strontium titanium oxide in Amm2
functional: DFT-PBEsol
ρ<sub>calc</sub>: 5.145 g/cm^3
average nearest-neighbour interatomic distance: 2.071 Å
unit-cell parameter a: 3.893 Å
b-axis length: 5.514 Å
cell length c: 5.518 Å
experiment: SrTiO3 (Pm-3m): density = 5.13 g/cm³ (synthetic)

TiPtSe4 in P2/m
functional: r²SCAN+D3(BJ)
ρ<sub>calc</sub>: 7.056 g/cm^3
average nearest-neighbour interatomic distance: 2.530 Å
unit-cell parameter a: 5.919 Å
b-axis length: 3.640 Å
cell length c: 6.104 Å
angle between the a and c axes of the conventional cell: 91.25 deg

Ag12Sn2BiAs in I4/mmm
functional: DFT-r2SCAN
ρ<sub>calc</sub>: 9.946 g/cm^3
average nearest-neighbour interatomic distance: 2.954 Å
unit-cell parameter a: 6.050 Å
cell length c: 16.57 Å
average As-site bond length (12 nearest neighbors): 2.972 Å

Ti<sub>2</sub>Pt<sub>2</sub>In in P4/mbm
functional: DFT-r2SCAN
ρ<sub>calc</sub>: 11.66 g/cm^3
average nearest-neighbour interatomic distance: 2.690 Å
unit-cell parameter a: 7.435 Å
cell length c: 3.095 Å
average Pt-site bond length (11 nearest neighbors): 2.807 Å

Yb<sub>2</sub>PdAuSb<sub>2</sub> in P-4m2
functional: DFT-PBEsol
ρ<sub>calc</sub>: 10.38 g/cm^3
unit-cell parameter a: 4.649 Å
cell length c: 6.613 Å
average Au-site bond length (8 nearest neighbors): 2.878 Å

fcc Ir in Fm-3m, +3% biaxial strain in the (110) plane
functional: DFT-r2SCAN
ρ<sub>calc</sub>: 21.37 g/cm^3
average nearest-neighbour interatomic distance: 2.683 Å
shortest Ir–X distance (X in the first shell): 2.683 Å
maximum distance from Ir to its first-shell neighbors: 2.806 Å
lattice strain Δd/d<sub>0</sub> of the (110) planes: -1.502 %
experiment: unstrained Ir (cubic, Fm-3m): density = 22.5 g/cm³

TaRuCu2 in Pmmn
functional: DFT-r2SCAN
ρ<sub>calc</sub>: 12.45 g/cm^3
average nearest-neighbour interatomic distance: 2.549 Å
unit-cell parameter a: 4.411 Å
b-axis length: 5.124 Å
cell length c: 4.829 Å
average Ru-site bond length (12 nearest neighbors): 2.688 Å

ZrSn3S7Te in P3m1
functional: r²SCAN+rVV10
ρ<sub>calc</sub>: 4.588 g/cm^3
average nearest-neighbour interatomic distance: 2.609 Å
unit-cell parameter a: 3.713 Å
cell length c: 24.23 Å
average Zr-site bond length (6 nearest neighbors): 2.574 Å

Pb<sub>2</sub>CdSnTe<sub>4</sub> in R3m
functional: DFT-HSE06
ρ<sub>calc</sub>: 7.458 g/cm^3
average nearest-neighbour interatomic distance: 3.147 Å
unit-cell parameter a: 4.508 Å
cell length c: 43.86 Å
average Te-site bond length (6 nearest neighbors): 3.182 Å

Sc<sub>8</sub>Ge<sub>4</sub>TeSe<sub>3</sub> in R-3m
functional: DFT-r2SCAN
ρ<sub>calc</sub>: 4.886 g/cm^3
average nearest-neighbour interatomic distance: 2.734 Å
unit-cell parameter a: 7.829 Å
cell length c: 19.49 Å
average Ge-site bond length (6 nearest neighbors): 2.713 Å

Cd6BeS3Te4 in R3m
functional: DFT-r2SCAN
ρ<sub>calc</sub>: 5.267 g/cm^3
average nearest-neighbour interatomic distance: 2.587 Å
unit-cell parameter a: 4.333 Å
cell length c: 75.05 Å
average Be-site bond length (4 nearest neighbors): 2.558 Å

pyrochlore bismuth pyrostannate, +1% biaxial strain in the (110) plane
functional: DFT-HSE06
ρ<sub>calc</sub>: 8.449 g/cm^3
average nearest-neighbour interatomic distance: 2.129 Å
shortest Bi–X distance (X in the first shell): 2.301 Å
maximum distance from Bi to its first-shell neighbors: 2.620 Å
lattice strain Δd/d<sub>0</sub> of the (110) planes: -0.835 %

strontium hydride fluoride in P4/nmm
functional: DFT-r2SCAN
ρ<sub>calc</sub>: 3.615 g/cm^3
average nearest-neighbour interatomic distance: 2.518 Å
unit-cell parameter a: 4.120 Å
cell length c: 5.824 Å
average Sr-site bond length (8 nearest neighbors): 2.523 Å

CaLaYCu<sub>6</sub> in P6/mmm
functional: DFT-PBEsol
ρ<sub>calc</sub>: 6.402 g/cm^3
average nearest-neighbour interatomic distance: 2.624 Å
unit-cell parameter a: 7.300 Å
cell length c: 7.297 Å
average Y-site bond length (12 nearest neighbors): 3.027 Å

Ca<sub>4</sub>PS<sub>2</sub>Cl in I4/mmm
functional: DFT-HSE06
ρ<sub>calc</sub>: 2.517 g/cm^3
average nearest-neighbour interatomic distance: 2.825 Å
unit-cell parameter a: 5.729 Å
cell length c: 11.69 Å
average P-site bond length (6 nearest neighbors): 2.828 Å

AuSnCo6In4 in P3m1
functional: DFT-r2SCAN
ρ<sub>calc</sub>: 9.508 g/cm^3
average nearest-neighbour interatomic distance: 2.574 Å
unit-cell parameter a: 4.299 Å
cell length c: 12.31 Å
average Sn-site bond length (14 nearest neighbors): 3.239 Å

silver orthoarsenate in P-43n, -1% biaxial strain in the (001) plane
functional: DFT-r2SCAN
ρ<sub>calc</sub>: 6.666 g/cm^3
average nearest-neighbour interatomic distance: 1.950 Å
shortest O–X distance (X in the first shell): 1.710 Å
maximum distance from O to its first-shell neighbors: 1.710 Å
lattice strain Δd/d<sub>0</sub> of the (001) planes: 1.359 %
experiment: unstrained Ag3AsO4 (P-43n): density = 6.657 g/cm³ (298 K)

ThRhAs in F-43m
functional: DFT-r2SCAN
ρ<sub>calc</sub>: 9.932 g/cm^3
average nearest-neighbour interatomic distance: 2.813 Å
unit-cell parameter a: 6.496 Å
average As-site bond length (4 nearest neighbors): 2.813 Å

silver antimony ditelluride in Amm2
functional: DFT-r2SCAN
ρ<sub>calc</sub>: 7.196 g/cm^3
average nearest-neighbour interatomic distance: 2.936 Å
unit-cell parameter a: 4.278 Å
b-axis length: 6.074 Å
cell length c: 8.610 Å
average Ag-site bond length (6 nearest neighbors): 2.966 Å
experiment: AgSbTe2 (Fm-3m): density = 7.12 g/cm³ (X-ray density)

As<sub>2</sub>TeO<sub>6</sub> in Cmce
functional: DFT-PBEsol
ρ<sub>calc</sub>: 4.984 g/cm^3
average nearest-neighbour interatomic distance: 1.868 Å
unit-cell parameter a: 5.338 Å
b-axis length: 18.58 Å
cell length c: 5.017 Å
average As-site bond length (5 nearest neighbors): 2.277 Å

B2 rhodium aluminide in Pm-3m, -1.5% biaxial strain in the (001) plane
functional: DFT-r2SCAN
ρ<sub>calc</sub>: 8.289 g/cm^3
average nearest-neighbour interatomic distance: 2.567 Å
shortest Rh–X distance (X in the first shell): 2.567 Å
maximum distance from Rh to its first-shell neighbors: 2.567 Å
lattice strain Δd/d<sub>0</sub> of the (001) planes: 1.587 %
experiment: unstrained RhAl (Pm-3m): density = 8.1 g/cm³ (X-ray)

Hg<sub>4</sub>Se<sub>3</sub>S in Cc
functional: r²SCAN+D3(BJ)
ρ<sub>calc</sub>: 8.364 g/cm^3
average nearest-neighbour interatomic distance: 2.467 Å
unit-cell parameter a: 8.696 Å
b-axis length: 14.92 Å
cell length c: 7.866 Å
angle between the a and c axes of the conventional cell: 123.5 deg

TaTiNbW<sub>4</sub>Cr in R-3m, R-3m order with 100% unlike pairs
functional: DFT-r2SCAN
ρ<sub>calc</sub>: 14.53 g/cm^3
average nearest-neighbour interatomic distance: 2.641 Å
unit-cell parameter a: 4.496 Å
cell length c: 43.45 Å

Rb<sub>2</sub>AsGeH in P2<sub>1</sub>/m
functional: DFT-r2SCAN
ρ<sub>calc</sub>: 3.722 g/cm^3
average nearest-neighbour interatomic distance: 2.294 Å
unit-cell parameter a: 6.713 Å
b-axis length: 4.006 Å
cell length c: 10.80 Å
angle between the a and c axes of the conventional cell: 101.1 deg

Mo<sub>3</sub>Rh in Pm-3n, -0.75% biaxial strain in the (110) plane
functional: DFT-r2SCAN
ρ<sub>calc</sub>: 10.71 g/cm^3
average nearest-neighbour interatomic distance: 2.544 Å
shortest Rh–X distance (X in the first shell): 2.757 Å
maximum distance from Rh to its first-shell neighbors: 2.784 Å
lattice strain Δd/d<sub>0</sub> of the (110) planes: 0.779 %

Fe6InSn in P4/mmm
functional: DFT-PBEsol
ρ<sub>calc</sub>: 9.062 g/cm^3
average nearest-neighbour interatomic distance: 2.564 Å
unit-cell parameter a: 4.197 Å
cell length c: 5.916 Å
average In-site bond length (8 nearest neighbors): 2.575 Å

KInS2 in Pna21
functional: DFT-r2SCAN
ρ<sub>calc</sub>: 3.167 g/cm^3
average nearest-neighbour interatomic distance: 2.623 Å
unit-cell parameter a: 6.538 Å
b-axis length: 10.70 Å
cell length c: 6.539 Å
average K-site bond length (4 nearest neighbors): 3.175 Å

Ti8Ni in I4/mmm
functional: DFT-r2SCAN
ρ<sub>calc</sub>: 5.043 g/cm^3
average nearest-neighbour interatomic distance: 2.714 Å
unit-cell parameter a: 9.779 Å
cell length c: 3.041 Å
average Ti-site bond length (14 nearest neighbors): 2.950 Å

C<sub>24</sub>H<sub>15</sub>F<sub>6</sub>O<sub>8</sub>PSe<sub>8</sub> in P-1
functional: rVV10
ρ<sub>calc</sub>: 2.719 g/cm^3
average nearest-neighbour interatomic distance: 1.348 Å
unit-cell parameter a: 7.300 Å
b-axis length: 10.07 Å
cell length c: 10.99 Å
average Se-site bond length (2 nearest neighbors): 1.906 Å

Cs<sub>2</sub>PoI<sub>6</sub> in Fm-3m, +3% biaxial strain in the (110) plane
functional: DFT-r2SCAN
ρ<sub>calc</sub>: 4.546 g/cm^3
average nearest-neighbour interatomic distance: 3.276 Å
shortest I–X distance (X in the first shell): 3.016 Å
maximum distance from I to its first-shell neighbors: 3.023 Å
lattice strain Δd/d<sub>0</sub> of the (110) planes: -1.509 %

MoW2Al6 in C222
functional: DFT-r2SCAN
ρ<sub>calc</sub>: 7.605 g/cm^3
average nearest-neighbour interatomic distance: 2.638 Å
unit-cell parameter a: 4.813 Å
b-axis length: 8.388 Å
cell length c: 6.766 Å
average Mo-site bond length (10 nearest neighbors): 2.725 Å

CaInZnSi<sub>2</sub> in I-4m2
functional: DFT-r2SCAN
ρ<sub>calc</sub>: 4.388 g/cm^3
average nearest-neighbour interatomic distance: 2.677 Å
unit-cell parameter a: 4.560 Å
cell length c: 10.06 Å
average In-site bond length (4 nearest neighbors): 2.644 Å